compound	space group	system	theory	result
VCuGa2	P4/mmm	neutral C interstitial, 32-atom cell	HISS	mean density of states in a window of roughly ±0.4 eV centred on E<sub>F</sub> 0.189 states/eV per atom
MnNiSn4	I422	-	DFT-PBEsol	mean density of states in a window of roughly ±0.4 eV centred on E<sub>F</sub> 0.644 states/eV per atom; spin polarization around the Fermi energy -26.46 %; largest local spin magnetic moment μ<sub>spin</sub> 2.210 μ_B; alloy formation enthalpy from the I4/mcm parent compounds NiSn<sub>2</sub> and MnSn<sub>2</sub> 11.58 meV per atom
tetragonal CsCo<sub>2</sub>Se<sub>2</sub>	I4/mmm, tetragonal	Zn at the Co position, 25% Zn doping	DFT-PBEsol	mean density of states in a window of roughly ±0.4 eV centred on E<sub>F</sub> 0.762 states/eV per atom; spin polarization around the Fermi energy -39.58 %; total magnetization of the cell 6.001 μ_B; largest local spin magnetic moment μ<sub>spin</sub> 1.711 μ_B
CaZnIn	Pnma	neutral Ca vacancy, 24-atom cell	r²SCAN+SOC	mean density of states in a window of roughly ±0.4 eV centred on E<sub>F</sub> 0.420 states/eV per atom
tetragonal LaRu<sub>2</sub>GeSi	I4mm, tetragonal	neutral antisite Ge on the Si sublattice, calculated in a cell of 25 atoms	DFT (r2SCAN)	mean density of states in a window of roughly ±0.4 eV centred on E<sub>F</sub> 0.447 states/eV per atom
tetragonal Y<sub>2</sub>MnPt<sub>3</sub>Si<sub>4</sub>	P-4m2, tetragonal	neutral antisite Si on the Pt sublattice (4-fold site), calculated in a cell of 30 atoms	r²SCAN+rVV10	mean density of states in a window of roughly ±0.4 eV centred on E<sub>F</sub> 0.329 states/eV per atom; spin polarization around the Fermi energy -5.10 %; total magnetization of the cell 10.53 μ_B; largest local spin magnetic moment μ<sub>spin</sub> 3.473 μ_B
La4BiAsSe2	P2/m	Pb substituting for Bi, 16.7% Pb	HISS	mean density of states in a window of roughly ±0.4 eV centred on E<sub>F</sub> 0.313 states/eV per atom
BaCaZnIn	F-43m	neutral Zn vacancy, 32-atom cell	DFT-PBEsol	mean density of states in a window of roughly ±0.4 eV centred on E<sub>F</sub> 0.744 states/eV per atom